Within DFT-PBE, WHfN<sub>2</sub> (space group Imm2) is found to have a N(E) within ~0.2 eV of E<sub>F</sub> of 0.271 states/eV per atom. Within DFT-PBE, tetragonal Pt<sub>2</sub>Si (+1.5% [001] uniaxial strain, lateral dimensions fixed) is found to have a N(E) within ~0.2 eV of E<sub>F</sub> of 0.251 states/eV per atom, a mean Fermi velocity ⟨v<sub>F</sub>⟩ of 10.66 10⁵ m/s, an E<sub>strain</sub> of 2.812 meV atom⁻¹ and a uniaxial stress (+ tensile, − compressive) of 3.792 GPa. Within WC, VHfO<sub>4</sub> (space group R-3m) is found to have a N(E) within ~0.2 eV of E<sub>F</sub> of 0.482 states/eV per atom, an electron spin polarization in an energy window around E<sub>F</sub> of 100 % and a maximum site-projected spin moment of 1.083 μ_B. Within DFT (LDA), Sn<sub>3</sub>Hg<sub>3</sub>Ni<sub>4</sub> (space group P2/m) (+1.5% biaxial (001) strain at constant perpendicular cell length) is found to have a N(E) within ~0.2 eV of E<sub>F</sub> of 0.460 states/eV per atom, an E<sub>strain</sub> of 6.510 meV atom⁻¹ and an average in-plane stress (σ<sub>xx</sub> + σ<sub>yy</sub>)/2 (tensile > 0) of 3.860 GPa. Within DFT-PBEsol, Pt3Li (space group Pm-3m) is found to have a N(E) within ~0.2 eV of E<sub>F</sub> of 0.552 states/eV per atom, a G<sub>VRH</sub> of 98.14 GPa, a Young's modulus (Voigt–Reuss–Hill average) of 255.2 GPa, an elastic tensor component C<sub>11</sub> of 303.1 GPa, an elastic tensor component C<sub>12</sub> of 167.6 GPa and an elastic tensor component C<sub>44</sub> of 125.8 GPa. fluorite-type PtSn2 (space group Fm-3m) (-2.4% biaxial strain in the (001) plane, other dimensions held) was studied in PBE+SOC, where its N(E) within ~0.2 eV of E<sub>F</sub> equals 0.327 states/eV per atom and its mean Fermi velocity ⟨v<sub>F</sub>⟩ equals 8.359 10⁵ m/s. InZn<sub>2</sub>Mn<sub>3</sub> (space group P4/mmm) was studied in revPBE, where its N(E) within ~0.2 eV of E<sub>F</sub> equals 0.705 states/eV per atom, its electron spin polarization in an energy window around E<sub>F</sub> equals -44.63 % and its maximum site-projected spin moment equals 3.113 μ_B. ReSnS<sub>4</sub> (space group P-6m2) (under an applied pressure of 1 GPa) was studied in r2SCAN+rVV10, where its N(E) within ~0.2 eV of E<sub>F</sub> equals 0.334 states/eV per atom. Ni<sub>2</sub>W<sub>3</sub> (space group Immm) (in the Fe<sub>3</sub>Ni<sub>2</sub> lattice) was studied in PW91, where its N(E) within ~0.2 eV of E<sub>F</sub> equals 0.729 states/eV per atom. Mn<sub>2</sub>PCl (space group P3m1) was studied in DFT (r2SCAN) (remark: not the ground state), where its N(E) within ~0.2 eV of E<sub>F</sub> equals 0.411 states/eV per atom, its mean Fermi velocity ⟨v<sub>F</sub>⟩ equals 2.890 10⁵ m/s, its electron spin polarization in an energy window around E<sub>F</sub> equals -53.13 % and its maximum site-projected spin moment equals 3.949 μ_B. Within revTPSS, Ti3Fe3Sn2 (space group P-6m2) (on the lattice of Mn3Fe3Sn2) is found to have a N(E) within ~0.2 eV of E<sub>F</sub> of 1.055 states/eV per atom, an electron spin polarization in an energy window around E<sub>F</sub> of -3.64 % and a maximum site-projected spin moment of 1.593 μ_B. Within DFT (LDA), GaNi<sub>2</sub>Sb (space group Pmn2<sub>1</sub>) is found to have a N(E) within ~0.2 eV of E<sub>F</sub> of 0.318 states/eV per atom.